First-principles data

At the HSE06 on r2SCAN geometries level, an O atom (bonded to 2 Ga and 1 Zn at 1.86 to 2.03 Å) in a-InGaZnO4 (low density, 4.75 g/cc) (melt-quench model no. 3, without defects) (remark: such values missed their lab check; a learned potential made the glass) shows an oxygen-17 quadrupolar coupling C_Q of 5.88 MHz.

According to transition-state theory on rev-vdW-DF2//r2SCAN+rVV10, the reaction O-[C6H11]* + MoCl5 → O-MoCl4* + [C6H11]Cl at a full inhibitor layer of 3-hexyne (bound by hexyne + H* → C6H11*; 2.7 per nm²) on amorphous MoO3 with 4.1 OH per nm² (a model of molybdenum's native oxide) (1.46 nm² cell, gas at 10 Pa) (remark: not checked against measurements; a structure isn't fully relaxed; from a constrained structure, not a true saddle; one patch of a glass that a learned potential made; with estimated vibrations) has a log10 of the surface reaction rate constant relative to the adsorbed state, k in s⁻¹, T = 400 °C of -8.7.

According to DFT (PBEsol), 3-atom Ir cluster on the Ti(0001) surface (lowest-energy flat-lying configuration) (remark: includes a change of the slab's own moment; the program warned about an electronic state; the slab's magnetism may be an artefact) has a shortest Ir-Ir distance in the cluster of 2.71 Å, a shortest bond length to surface Ti of 2.31 Å, a cluster-projected net spin moment, Hirshfeld scheme of 0.0 μB and an adhesion energy relative to the free cluster frozen in its supported geometry (positive = bound) of 20.77 eV.

At the LAK on r2SCAN geometries level, a Zn atom (neighbours O at 1.95, 1.96 and 1.99 Å; nearest metal Zn at 2.86 Å; 1.92 Å from the defect) at an O vacancy (charge +1; the missing O was bonded to 1 Ga and 3 Zn; nearest metals Ga at 1.7 Å, Zn at 1.9 Å, Zn at 2.2 Å, Zn at 2.7 Å and Zn at 3.3 Å) in amorphous gallium-zinc oxide (1:5 Ga:Zn) (remark: not checked against measurements; a learned potential made the glass; the structure isn't a minimum in HSE06; the isotropic part lacks core polarization; this form is never the stable one in HSE06) shows a contact hyperfine coupling to the Zn-67 nucleus of 163 MHz, a principal ⁶⁷Zn hyperfine coupling constant of smallest magnitude of 153 MHz, a principal ⁶⁷Zn hyperfine coupling constant of intermediate magnitude of 154 MHz and a ⁶⁷Zn hyperfine coupling A_zz (largest-magnitude principal value) of 182 MHz.

According to optB88-vdW//rev-vdW-DF2, SiCl(CH3)3(ads) → Si(CH3)3(ads) + Cl(ads) on the Ni(111) surface (remark: not checked against measurements) has a reaction energy with each species adsorbed separately of -0.62 eV.

According to r2SCAN meta-GGA, single-layer NbOBr2 with the NbOI2-type structure (at +4% strain along the metal-oxygen chain axis with the other axis held, relaxed from a polar start) (remark: not checked against measurements) has a computed energy gap of 1.45 eV.

At the HSEsol level, an Y_La center in A-type lanthanum(III) oxide (ground-state structure at each charge state q) (remark: not checked against measurements) shows a defect relaxation volume in charge state +1 at E_F = E_VBM of -3.4 Å3 and a relaxation volume ΔV_rel of the +1 charge state, Fermi energy at the conduction band edge of -3.2 Å3.

At the transition-state theory on r2SCAN+rVV10 level, the reaction Si-CH3 + NH3 → Si-NH2 + CH4 of one molecule with one Si-CH3 bond in amorphous carbon-doped silicon oxide (SiCOH) with a methyl/Si molar ratio of unity (represented by Si22C22O33H66) (attack on Si bonded to 3 O and 1 C, cleaving one typical 1.84 Å bond to C that carries 3 H and 1 Si, at 109°, 111° and 113° to that bond) (remark: not checked against measurements; the glass is a bond-switching model; other bonds change too; may be several orders of magnitude too high; no tunnelling or back reaction) shows a decadic logarithm of the rate in s⁻¹, normalised per bond, with the dissolved molecules in equilibrium with 1 bar of gas at 25 °C of -31.8.